We ran PBEsol on rescaled r2SCAN geometries on PtAl2 (Fm-3m) (remark: not checked against measurements) and found that its bulk Sharvin conductance per unit area in the [001] direction at room temperature is 0.922 ×10¹⁵ S/m².

When OsAl (Pm-3m) is calculated with DFT (r2SCAN) (remark: not checked against measurements), the bulk Sharvin conductance per unit area in the [1-21] direction at room temperature is 1.36 ×10¹⁵ S/m².

We ran PBEsol on rescaled r2SCAN geometries on W2N (I4_1/amd) (remark: not checked against measurements) and found that its bulk Sharvin conductance per unit area in the [001] direction at room temperature is 0.744 ×10¹⁵ S/m².

We ran RPBE on rescaled r2SCAN geometries on Nb3Al (Pm-3n) (remark: not checked against measurements) and found that its bulk Sharvin conductance per unit area in the [110] direction at room temperature is 0.989 ×10¹⁵ S/m².